* reaction AlH3(N(CH3)3)* → AlH3* + N(CH3)3* on Al-terminated Al3Ti(110) precovered with 17.9 Ti per nm², supercell area of 1.4 nm²: harmonic transition-state theory on rev-vdW-DF2 (remark: this method missed its lab check on clean surfaces' barriers; the program warned about an electronic state; an adsorbed state may be short-lived; it may split as it lands; the surface itself rearranges; may be too fast, as any rise to the separated fragments isn't counted; further bonds break past the saddle) log₁₀ of the forward rate constant k$_{f}$ (s⁻¹) at 200 °C 5.5, log₁₀ of the forward rate constant k$_{f}$ (s⁻¹) at 300 °C 7.0, log₁₀ of the forward rate constant k$_{f}$ (s⁻¹) at 400 °C 8.1
* VC (vanadium carbide) (space group #225), B in an interstitial position (B$_{i}$), most favorable position, B surrounded by 4 C and 4 V atoms: r2SCAN meta-GGA (remark: run without spin, though r2SCAN would give the crystal moments; rough, from a coarse k-mesh) relaxation volume 7.0 Å^3
* reaction HCl + In(NH$_{2}$)$_{2}$(NH$_{3}$)(NHIn(NH$_{2}$)$_{2}$(NH$_{3}$)) → InCl(NH$_{2}$)$_{2}$(NH$_{3}$) + In(NH$_{2}$)$_{3}$(NH$_{3}$) in aqueous solution, solutes in molecular (undissociated) form, 1 M in pure water, implicit solvation only: LC-ωPBE-D3(BJ)/SMD//B3LYP-D4 (remark: checked against only a few measurements) G(products) − G(reactants) at 25 °C -117.0 kJ mol⁻¹
* α-quartz SiO$_{2}$, S-O pair (S$_{O}$–O$_{i}$), charge -1, spin 1/2, about C1 symmetry, nucleus: O with 2 Si at 1.57 to 1.71 Å, 2.72 Å from the atom with the most spin: HSE06 hybrid DFT (remark: this charge is never the stable one) ¹⁷O hyperfine coupling (A$_{xx}$ + A$_{yy}$ + A$_{zz}$)/3 -0.33 MHz, ¹⁷O anisotropic hfi parameter (A∥ − a)/2 -2.45 MHz, oxygen-17 quadrupole coupling constant (QCC) -5.36 MHz, η$_{Q}$ 0.20, local spin population from Voronoi analysis 0.015 electrons, p contribution to the site's PAW-sphere spin magnetisation 0.010 electrons
* amorphous In-Ga oxide (In:Ga = 1:2), Ga atom (neighbours O at 1.84, 1.88 and 1.90 Å; H at 1.51 Å; nearest metal In at 2.85 Å; 1.51 Å from the defect) at an O vacancy holding one H (charge -1; as H on metal; the missing O was bonded to 1 In and 2 Ga; nearest metals Ga at 1.7 Å, Ga at 1.9 Å, In at 2.2 Å, In at 3.2 Å and Ga at 3.5 Å): HSE06 on r²SCAN geometries (remark: such values missed their lab check; a learned potential made the glass; the structure isn't a minimum in HSE06; metals trap two of the electrons, and in HSE06 such forms are almost never as stable as charge +1) C_Q(⁷¹Ga) -35.0 MHz, asymmetry parameter η of the electric field gradient tensor 0.24
* clean Cu(100), ordered monolayer of the alcohol C12H26O (R-OH → RO* + ½ H2, R = dodecyl), molecular coverage 4.51 nm⁻², 2 per periodic cell: optB88-vdW on rev-vdW-DF2 geometries (remark: not checked against measurements) average reaction energy per adsorbate (uncoated surface and gas as reference, negative = favourable) -1.83 eV
* gaseous W(C2Me2)(CO)5, name: (2-butyne)pentacarbonyltungsten: ωB97X-D3(BJ) length of the shortest bond between central W and ligand C 2.021 Å, center-to-ligand d$_{max}$(W–C) 2.342 Å, narrowest C–W–C angle 85 degrees, largest C–W–C bond angle 174 degrees, smallest C-W-C2Me2 angle 87 degrees, largest C-W-C2Me2 angle 180 degrees
* SiO$_{2}$ (amorphous) on Ga$_{2}$O$_{3}$($\bar{2}$01) (β phase), O atom (bonded to 1 H at 0.96 Å and 3 Ga at 1.98 to 2.14 Å; bonded to the added H; 1.3 Å into the β-Ga2O3 from the interface) at interstitial H (charge +1; 0.3 Å into the β-Ga2O3 from the interface) in a stack: PBEsol ΔSCF on HSE06 geometries (remark: atoms' shifts narrowly missed their lab check; one small model of the interface; a lower structure may be missing) O 1s core-level shift relative to the same atom in the defect-free structure 2.94 eV, initial-state O 1s binding energy shift relative to the same atom in the defect-free structure 2.27 eV, core-hole screening contribution to the O 1s shift with respect to the same atom in the absence of the defect 0.67 eV
* 4H-SiC, Os at the Si position (Os$_{Si}$), 4H polytype, charge +2, spin 1, on the quasi-cubic site of Si, about C3v symmetry, nucleus: C with 4 Si at 1.88 to 1.92 Å, 3.1 Å from the atom with the most spin: r²SCAN on HSE06 geometries local spin population from Voronoi analysis -0.004 electrons
* CH$_{3}$N(CH$_{3}$)CH$_{2}$CH$_{2}$NCH$_{3}$_ads → CH$_{3}$N(CH$_{3}$)CH$_{2}$CHNCH$_{3}$_ads + H_ads on aluminum-terminated NiAl(100): RPBE//rev-vdW-DF2 forward activation barrier from the adsorbed reactant 0.89 eV
* wurtzite Al$_{0.67}$Sc$_{0.33}$N(0001) thin-film capacitor with its top and bottom Pt(111) electrodes shorted together, 8 cation planes, ordered alloy with zigzag chains of the minority cation, fcc Pt strained to the film, abrupt single-domain model, first metal plane of the top electrode replaced by Al, polarization pointing toward the top interface: HSE06 band edges on the r²SCAN+rVV10 line-up (remark: this method missed its lab check; an electrode reconstructed) electron injection barrier at the electrode from which the polarization points away 2.11 eV, Φ$_{n}$ (P pointing toward the interface) 1.72 eV, Φ$_{p}$ (P pointing away from the interface) 2.01 eV, hole barrier Φ$_{h}$ at the interface with positive bound polarization charge 2.40 eV
* cubic In$_{2}$O$_{3}$, F-H pair (F$_{i}$–H$_{i}$), total spin moment of 1 μB in the +1 charge state and 0 μB in the 0 charge state: DD-r²SCAN (remark: from an extrapolated curve; such barriers missed their lab check, and real ones can be far lower) Marcus-theory energy barrier to electron capture, initial charge +1 0.79 eV